ScInTe₃ in Cmc2₁, orthorhombic, orbitals: In Sc Te; r²SCAN+rVV10; share of Te p at the bottom of a free layer's empty states: 14 %
smirnite (Bi₂O₂(TeO₃)), orbitals: Bi O Te; r²SCAN+rVV10; share of Te p at the bottom of a free layer's empty states: 37 %